Computed values

Compound  Space group  Case  Theory  Remark  Result
breaking of the silicon-silicon bond in SiH(SiH<sub>3</sub>)<sub>2</sub>-SiH<sub>3</sub> (a molecular model of silicon) by the OH⁻ ion in water  -  3 further explicit waters, etchant at 1 mol/L, associative path  ωB97M-V/C-PCM//B3LYP-D4  this method missed its lab check  G(product complex) − G(separated reactants) at 25 °C -50.8 kJ/mol
polar orthorhombic Hf<sub>0.5</sub>Zr<sub>0.5</sub>O<sub>2</sub> (space group 29) with cation-site Gd at 12.5% and compensating O vacancies on 3.12% of the O sublattice  -  clamped to the polar phase's (111) plane at -2% biaxial strain, in its own lowest orientation, one quasi-random Hf14Zr14Gd4O62 cell  r2SCAN+rVV10  -  ECN of Gd 6.9; d<sub>mean</sub>(Gd), bond length 2.312 Å; ECN of Hf 6.5; d<sub>mean</sub>(Hf), bond length 2.113 Å; ECN of Zr 6.6; d<sub>mean</sub>(Zr), bond length 2.135 Å
H_i near the HfO<sub>2</sub>/GaN(0001) interface  -  0.1 Å into the GaN from interface 2, the N face, (000-1), of GaN against HfO2, bonded to 1 N at charge +1, bonded to 2 Hf at charge -1, Fermi level at the VBM of GaN, against H2 molecules  r2SCAN meta-GGA  one site in one model; the H stays a proton, with its electrons on the stack's own atoms; not checked against measurements  formation energy, charge state 0 1.12 eV
MgO  No. 225  missing Mg atom adjacent to a substitutional N impurity at the O site, charge 0, spin 1/2, about Cs symmetry, nucleus: O with 6 Mg at 1.96 to 2.16 Å, 3.24 Å from the atom with the most spin  HSE06 hybrid DFT  this charge is never the stable one  smallest-magnitude principal value of the ¹⁷O hyperfine tensor -1.53 MHz; principal component of A(¹⁷O) with the second-largest magnitude -1.58 MHz; ¹⁷O principal hyperfine coupling constant (largest in magnitude) -7.76 MHz; core contribution to the ¹⁷O Fermi contact term 1.51 MHz
gas-phase dissociation Fe(CO)3(py)⁻ → Fe(CO)2(py)⁻ + CO  -  py: pyridine  ωB97M-V//ωB97X-D3(BJ)  not checked against measurements; spin-contaminated; a ground state's spin is unsure  reaction energy for dissociation at 0 K 1.29 eV
Si<sub>3</sub>Ge (P-4m2) doped with antimony to 1.9×10²⁰ cm⁻³ (1.56% of the germanium sites)  -  ordered alloy, periodic array of neutral dopants, at the undoped r2SCAN lattice, no spin-orbit coupling  TASK on r2SCAN geometries  the same calculation in HSE06 missed its lab check; the sampled k-points may miss some valleys  electron optical mass in the jellium-doped pure host at equal carrier density 0.445 m_0; unscreened ω<sub>p</sub> of the jellium-compensated pristine host at equal electron concentration 0.764 eV
an extra B atom in amorphous Ti38B25N37  -  relaxed from the largest voids, mean over sites  RPBE on r2SCAN geometries  not checked against measurements; a learned potential made the glass  solution energy relative to bulk B 0.40 eV
3-atom Bi cluster on hydroxylated α-Al<sub>2</sub>O<sub>3</sub>(0001), with 15.3 bridging OH per nm²  -  unreacted with the surface  DFT (PBEsol)  the same calculation in r2SCAN+rVV10 missed its lab check; the flat form isn't level  energy of the heaped or upright form relative to the flat-lying form 0.45 eV
Si(100)-(2×1) with the dangling bond of every dimer atom saturated by one H  -  O atom (in C2HCoO2; bonded to C; one of 2 alike) of the adsorbed product of the step Si-H* + CoCp(CO)2 → Si-Co(CO)2* + CpH, coverage 0.85 per nm²  PBEsol ΔSCF on r2SCAN+rVV10 geometries  not checked against measurements; the product may have lower forms  core-level O 1s binding-energy shift (relative to O bonded to C in gaseous CoCp(CO)2) -1.85 eV
Nb substituting for one Ti atom 0.6 Å beneath the Si/Ti-terminated (131) surface of C54 TiSi<sub>2</sub>  -  axes a < b < c  BEEF-vdW on rescaled rev-vdW-DF2 geometries  the same calculation in rev-vdW-DF2 missed its lab check on pure metals  substitution energy of Nb for Ti relative to bulk Nb and bulk Ti 0.08 eV; segregation energy E<sub>seg</sub> with respect to the same type of site at a depth of 4.6 Å (negative if this site is favoured) 0.11 eV
OsAl  No. 221  substitutional Re impurity at the Al site  optB86b-vdW on r2SCAN geometries  not checked against measurements  solution energy of Re relative to bulk Re and bulk Al 1.01 eV
N<sub>2</sub>H<sub>4</sub>* decomposition to 2 NH<sub>2</sub>* on the acetylacetonate-covered Mo(321) surface (1.8 ligands/nm²)  -  1.67 nm² cell, acac: acetylacetonate  harmonic transition-state theory on RPBE//rev-vdW-DF2  the layer has a lower arrangement that the search missed  log10(k<sub>f</sub>/s⁻¹) at 200 °C 12.6; log10(k<sub>f</sub>/s⁻¹) at 300 °C 12.8; log10(k<sub>f</sub>/s⁻¹) at 400 °C 12.9; lg(k<sub>rev</sub>/s⁻¹) at 300 °C, site-normalised, unit coverages -17.9